First-principles data

compound  space group  case  method  remark  result
orthorhombic Ta₃N₅  Cmcm, no. 63  point defect Si_N, Wyckoff position 8f, coordinated by 4 Ta at 2.12 Å on average  r²SCAN  this charge state isn't settled  Q_Bader(Si), q = +7 3.13 e; Q_Bader(Si), q = +5 3.17 e; Q_Bader(Si), q = +3 2.12 e; Q_Bader(Si), q = +1 0.99 e; Q_Bader(Si), q = -1 1.01 e
SiO₂ cluster model Si(OH)₃-OSi(OH)₃ in the intermediate state of its Si–O bond-breaking reaction with F⁻ in water  -  1 further explicit water, etchant at 1 mol/L, associative path; at this point: adduct  B3LYP-D4/C-PCM  -  Si–O distance to the leaving group 1.741 Å; new Si–F bond length 1.743 Å; angle between the newly formed bond and the leaving-group bond 180 degrees
Pt(111)-(2×2) with 0.25 ML of O in fcc sites  -  surface Pt atom (bonded to O and 9 Pt; 1.1 Å below the surface's top heavy atom; one of 12 alike)  PBEsol ΔSCF on r2SCAN+rVV10 geometries  -  Pt 4f7/2 BE (vs. EF, one-point calibration to experiment) 71.35 eV; Pt 4f7/2 binding energy shift relative to the substrate peak 0.29 eV
gas-phase conversion of SiHCl₃ to SiHCl₂OCH₃ via protonolysis by CH₃OH with release of HCl  -  -  ωB97M-V//ωB97X-D3(BJ)  this method missed its lab check on activation energies  enthalpy barrier at 298 K with respect to the free reactants on the singlet potential energy surface 46.3 kJ/mol